First-principles data

At the r2SCAN meta-GGA level, BaSr2GaO4F [No. 140] shows a number of electrons in occupied 5p states per Ba atom of 5.9, a Ba 5p-band center vs. VBM (occupied states) of -10.70 eV, a number of electrons in occupied 4s states per Ga atom of 0.5, a Ga 4s-band center vs. VBM (occupied states) of -4.63 eV, a number of electrons in occupied 4p states per Ga atom of 0.8 and a Ga 4p-band center vs. VBM (occupied states) of -2.41 eV. At the r2SCAN+U level, Ca3Fe2O7 [No. 36] shows a number of electrons in occupied 3d states per Fe atom of 5.6, an occupied Fe 3d band centre relative to EF of -6.10 eV, a number of electrons in occupied 2p states per O atom of 5.2 and an occupied O 2p band centre relative to EF of -2.71 eV. At the r2SCAN+U+rVV10 level, CoTa2F12 [P-1] shows a number of electrons in occupied 3d states per Co atom of 7.1, a Co 3d-band center vs. VBM (occupied states) of -2.01 eV, a number of electrons in occupied 5d states per Ta atom of 2.0, a Ta 5d-band center vs. VBM (occupied states) of -5.22 eV, a number of electrons in occupied 2p states per F atom of 5.5 and a F 2p-band center vs. VBM (occupied states) of -3.84 eV. At the r2SCAN meta-GGA level, LaTa2N4 [No. 63] shows a number of electrons in occupied 2p states per N atom of 4.1 and an occupied N 2p band centre relative to EF of -4.39 eV. At the r2SCAN meta-GGA level, AuInGa2 [P21/m] shows a number of electrons in occupied 4s states per Ga atom of 1.2, an occupied Ga 4s band centre relative to EF of -5.94 eV, a number of electrons in occupied 4p states per Ga atom of 2.0 and an occupied Ga 4p band centre relative to EF of -3.86 eV. According to r2SCAN meta-GGA, Y7Ni5In6Ge3 [P-6] has a number of electrons in occupied 4d states per Y atom of 2.1, an occupied Y 4d band centre relative to EF of -2.19 eV, a number of electrons in occupied 3d states per Ni atom of 8.9, an occupied Ni 3d band centre relative to EF of -1.78 eV, a number of electrons in occupied 5s states per In atom of 1.1 and an occupied In 5s band centre relative to EF of -5.84 eV. At the r2SCAN meta-GGA level, RbNbO(SO4)2 [No. 62] shows a number of electrons in occupied 4p states per Rb atom of 6.0, a Rb 4p-band center vs. VBM (occupied states) of -7.85 eV, a number of electrons in occupied 4d states per Nb atom of 2.6, a Nb 4d-band center vs. VBM (occupied states) of -3.57 eV, a number of electrons in occupied 3p states per S atom of 1.2 and a S 3p-band center vs. VBM (occupied states) of -6.05 eV. At the r2SCAN meta-GGA level, Pd8AsP2 [No. 8] shows a number of electrons in occupied 3p states per P atom of 3.4 and an occupied P 3p band centre relative to EF of -5.59 eV.